Simulation summary

With SOGGA, we obtain for Y2InCu3O6 [C2/m] (remark: doubtful: it includes the strain energy of another functional's geometry) an energy relative to the composition-weighted average of YCuO2 and InCuO2 in their R-3m forms of 24.19 meV atom⁻¹.
Calculations on LaMnSbO6 [P312] with MACE-MPA-0 (machine-learned potential) yield a K_0 of 135 GPa.
Calculations on LaTi2Mn3 [#123] with MACE-MPA-0 (machine-learned potential) yield a shear modulus (VRH average) of 43.38 GPa, a polycrystalline Young's modulus (Hill) of 108.0 GPa, a stiffness matrix element C11 of 146.5 GPa, a stiffness matrix element C12 of 21.01 GPa, a stiffness matrix element C13 of 48.30 GPa and a stiffness matrix element C33 of 106.3 GPa.
Calculations on MgSiO3 post-perovskite [Cmcm] with LDA yield a ΔE_f of -3.1 eV/atom. When MgSiO3 (enstatite, Pbca) is measured, the formation enthalpy is -1548.9 kJ/mol (298 K).
With PBEsol, we obtain for KCd2InTe4 [#121] a volume per atom of 38 Å³ per atom.
With PBEsol, we obtain for rutile VO2 [P42/mnm] (+1% uniaxial strain along [110]) an electronic density of states near the Fermi level (within about 0.2 eV) of 0.513 states/eV per atom, a DOS spin polarization near E_F of 79.35 %, a largest atomic spin magnetic moment of 0.862 Bohr magnetons, an energy difference ΔE with respect to the unstrained lattice of 1.414 meV atom⁻¹ and a uniaxial stress (+ tensile, − compressive) of 4.573 GPa.
With LDA, we obtain for Ca4AgZn [#123] a ΔE_f of -0.2 eV/atom.
Calculations on MnCo2In [#225] with HSE06 (remark: doubtful) yield a shear modulus (VRH average) of 53.96 GPa, a polycrystalline Young's modulus (Hill) of 134.5 GPa, a stiffness matrix element C11 of 124.5 GPa, a stiffness matrix element C12 of 70.53 GPa, a stiffness matrix element C44 of 85.57 GPa and a Poisson's ratio (Voigt–Reuss–Hill average) of 0.247.
Calculations on V6MoW3 [#38] with optB88-vdW (remark: doubtful: it includes the strain energy of another functional's geometry) yield an energy relative to the composition-weighted average of V3W2 and V3Mo2 in their I4/mmm forms of 0.862 meV atom⁻¹.
With PBEsol, we obtain for BaSrNCl [R3m] (remark: without LO-TO splitting) a highest phonon wavenumber at q = 0 (without LO–TO splitting) of 380 cm-1.
Calculations on Ga3P2As [#119] with r2SCAN yield a ΔE_f of -0.5 eV/atom.
Calculations on Ag3NbS2Te2 [#5] with HSE06 yield a lowest zone-center optical phonon frequency (negative if imaginary) of 26.60 cm-1.
Calculations on Y3ScGe4 [Cm] with r²SCAN+SOC yield an electronic density of states near the Fermi level (within about 0.4 eV) of 0.476 states/eV per atom and an energy relative to the composition-weighted average of ScGe and YGe in their Cmcm forms of 22.88 meV atom⁻¹.
Calculations on GaAl4AsSb4 [#160] (-3% equibiaxial strain in (0001)) with PET-MAD-S 1.6 (machine-learned potential) yield a volume per atom of 27 Å³ per atom.
Calculations on Ti2RhPt [#123] with r²SCAN+SOC yield an electronic density of states near the Fermi level (within about 0.4 eV) of 1.032 states/eV per atom.
Calculations on PbMnBr2I2 [#12] with PBEsol+SOC yield a directionally averaged hole effective mass (harmonic mean) of 0.609 m_e, a largest atomic spin magnetic moment of 4.371 Bohr magnetons and a maximum absolute local orbital moment of 0.019 Bohr magnetons.
Calculations on magnesium sulfide (MgS) [#136] (+1% equibiaxial strain in (110)) with r2SCAN yield a calculated VBM–CBM gap of 4.0 eV.
With PBE0-1/3+SOC, we obtain for NaBrF2 [#194] (remark: without LO-TO splitting) a highest phonon wavenumber at q = 0 (without LO–TO splitting) of 538 cm-1.
Calculations on TaVWRu [#99] (-4.5% [110] uniaxial strain, lateral dimensions fixed) with PET-MAD-S 1.6 (machine-learned potential) yield an energy difference ΔE with respect to the unstrained lattice of 35.02 meV atom⁻¹ and a uniaxial stress (+ tensile, − compressive) of -17.02 GPa.
With HSE06, we obtain for PdAu2In [#123] (remark: doubtful: it includes the strain energy of another functional's geometry) a ΔE_f of -0.4 eV/atom.
With AM05, we obtain for W2V3 [#69] a calculated VBM–CBM gap of 0.0 eV.
Calculations on Cd2ZnO3 [#9] (pressure: 10 GPa) with HSE06 yield a calculated VBM–CBM gap of 1.3 eV.
With HSE06, we obtain for NaCrTiS4 [#8] (pressure: 2.5 GPa) a calculated VBM–CBM gap of 1.1 eV.
Calculations on TiPdGe [#62] with LDA yield a ΔE_f of -0.8 eV/atom.